First-principles data

- V5Pt in Cmmm: HSE06 hybrid DFT density of states within about 0.2 eV of the Fermi energy 0.598 states/eV per atom
- Cs2Ag2HfS4 in C222: rSCAN harmonic average of the effective mass of holes over crystal directions 0.916 m0
- Al8P4As3Sb in P3m1: DFT (PBEsol) bulk modulus B 76 GPa
- W2Ru3Al3 in P-6m2, on the lattice of W2Ru3Ir3: DFT-LDA density of states within about 0.2 eV of the Fermi energy 0.657 states/eV per atom
- In2AlGaSe6 in P1: HSE06 hybrid DFT calculated E_g (direct) 1.952 eV
- La3ZnN3 in P4/mmm: DFT (PBEsol) atomic volume 18 A^3/atom
- In4NP3 in R3m, +2% biaxial strain in the (0001) plane: r2SCAN meta-GGA out-of-plane strain ε_⊥ for the (0001) orientation -1.174 %
- Cu7Ag in Fm-3m: EAM (force field) Hill-averaged shear modulus G_H 20.91 GPa, Hill Young's modulus E_H 59.07 GPa, elastic constant C11 121.5 GPa, elastic constant C12 108.6 GPa, elastic constant C44 43.50 GPa, Hill-averaged Poisson ratio 0.413
- WPtCu in P4/nmm: MACE-MPA-0 (machine-learned potential) lowest zone-center optical phonon frequency (negative if imaginary) 40.86 cm^-1
- inverse perovskite LiBaF3: r2SCAN meta-GGA unit-cell parameter a 3.975 Å, mass density 5.322 g/cm^3, mean nearest-neighbor separation 2.152 Å; vs observed: a = 3.996 Å (inverse cubic perovskite, X-ray powder diffraction), density 5.2 g/cm³
- Al3BP3As in Pmm2, -1.5% biaxial strain in the (001) plane: GFN1-xTB (tight binding) energy difference ΔE with respect to the unstrained lattice 3.251 meV per atom, average in-plane stress (tensile positive) -1.880 GPa
- TaAu3 in P-6m2: MS2 density of states within about 0.2 eV of the Fermi energy 0.438 states/eV per atom, Fermi velocity averaged over the Fermi surface 6.360 10⁵ m/s
- La2AgAuIn2Ga4 in C2, +0.8% biaxial strain in the (001) plane: DFT (PBEsol) atomic volume 22 A^3/atom
- CsClF6 in R-3, -1.6% biaxial strain in the (0001) plane: DFT-LDA atomic volume 15 A^3/atom
- FrCsAgGaCl6 in F-43m: PBEsol+SOC formation enthalpy -1.4 eV/atom
- MgCaAuAg in F-43m: DFT (PBEsol) bulk modulus B 62 GPa
- Na4SSe in R-3m: DFT (PBEsol) (remark: without LO-TO splitting) highest phonon wavenumber at q = 0 (without LO–TO splitting) 210 cm^-1
- RuO4 in C2/c: r²SCAN+D3(BJ) (remark: without LO-TO splitting) highest phonon wavenumber at q = 0 (without LO–TO splitting) 992 cm^-1
- Mg2Zn2S2SeTe in Pm: PBEsol+D3(BJ) harmonic average of the effective mass of holes over crystal directions 0.400 m0, Zn4S2SeTe–Mg4S2SeTe mixing energy (Pm endmembers as reference) -6.392 meV per atom
- Ba2CuAg3O4 in C2/m: MACE-MPA-0 (machine-learned potential) atomic volume 19 A^3/atom
- ZnCN2 in R-3m: DFT (PBEsol) lowest zone-center optical phonon frequency (negative if imaginary) 178.0 cm^-1, ⟨ε_∞⟩ 5.012, directionally averaged long-wavelength refractive index 2.239, optical anisotropy Δn (n_e − n_o) 0.869
- Sr3CaO4 in Cmmm: MS-PBEl formation enthalpy -2.7 eV/atom
- Ba2Sr2Ag4Sb3As in Cm: r2SCAN meta-GGA (remark: doubtful: the gap is so narrow that the bands may be inverted) conduction-band effective mass 0.28 m0
- MoAuAl in I4mm: PET-OMAD-S (machine-learned potential) bulk modulus B 176 GPa